r2SCAN meta-GGA run on GaNa2Sb [Fm-3m] finished: mean atomic volume = 24.6 Å³/atom
r2SCAN+rVV10 run on TiIn2Cu2S4 [P4_2/mcm] finished: mean atomic volume = 21.4 Å³/atom